Calculated properties

| Compound | Symmetry | Theory | Net magnetic moment [μB/atom] | expt. |
|---|---|---|---|---|
| Ni | Fm-3m | r2SCAN+rVV10 | 0.74 | saturation moment per atom = 0.6 μB (fcc) |
| B4U | P4/mbm, tetragonal | optB88-vdW | 0.00 | - |